First-principles data

HSE gives Pt5Pd2Zn (I4/mmm) (remark: doubtful: it includes the strain energy of another functional's geometry) an E_form of -0.3 eV per atom.

r2SCAN50 predicts that O7Sb2Zn2 (C2/m) (+2.4% strain applied along the [001] axis) has a calculated minimum direct band gap of 6.896 eV.

WC gives ZrTaAu8 (Cmmm) a near-Fermi-level density of states (DOS, window half-width ≈ 0.2 eV) of 0.499 states/eV per atom.

GGA-PBEsol predicts that Fe5NiPd3Pt (P4mm) (under biaxial strain of -1% in the (100) plane) has a magnetic moment of 1.6 μ_B/atom.

MACE-MPA-0 (machine-learned potential) predicts that WFe3 (P4/mmm) has an E_form of 0.1 eV per atom.

DD-RSH-CAM predicts that Ga2BN3 (Imm2) (at 7.5 GPa) has a calculated minimum direct band gap of 4.855 eV.

As measured, Cr2O6Te (P42/mnm) has an ordered moment of 2.45 μB (for Cr, 4.2 K). r2SCAN0 predicts that Cr2O6Te (P4_2/mnm) (↑↓↑↓ spin stacking of (100) planes) has a calculated minimum direct band gap of 4.327 eV and a largest atomic spin magnetic moment of 2.873 μ_B.

r2SCAN+D3(BJ) predicts that C4H4TlI3N2 (P-1) (-0.75% strain applied along the [010] axis) has a longest N bond length in the first coordination shell of 1.333 angstrom.